- SrRh4As3 (space group P4/mmm): r2SCAN formation energy from the elements -0.76 eV per atom
- dysprosium nickel germanide DyNiGe3 (space group Cmmm): r2SCAN formation energy from the elements -0.61 eV per atom
- manganese vanadium oxide MnVO3 (space group P1): r2SCAN formation energy from the elements -2.36 eV per atom
- Hg4OF2 (space group I-42d): r2SCAN+rVV10 formation energy from the elements -0.89 eV per atom
- tantalum iron phosphide TaFeP (space group Pnma): LDA formation energy from the elements -0.99 eV per atom
- magnesium manganese chromium selenide MgMn2CrSe4 (space group I222): PBE formation energy from the elements -0.53 eV per atom
- magnesium beryllium oxide MgBeO2 (space group P3121): r2SCAN formation energy from the elements -2.82 eV per atom
- cesium iron tin sulfide CsFeSnS3 (space group Fmm2): r2SCAN+rVV10 formation energy from the elements -0.86 eV per atom